Simulation summary

HSE06 gives Na2MgSnS4 [I-4, #82] a calculated smallest direct gap of 3.44 eV.

r2SCAN gives TiWAl6 [P4/mmm, #123] a volume of 15.1 Å³/atom.

r2SCAN gives Ca2CuH6 [Fm-3m] a density of 2.88 g cm⁻³, an E_hull (compound itself excluded from the hull) of 99 meV atom⁻¹, a cohesive energy of 2.80 eV/atom and a DOS(E_F) of 0.28 per eV per atom.

PBE predicts that CsSn(CO3)F [P-6m2, #187] has a density of 4.30 g cm⁻³, an E_hull (compound itself excluded from the hull) of 36 meV atom⁻¹ and a cohesive energy of 4.91 eV/atom.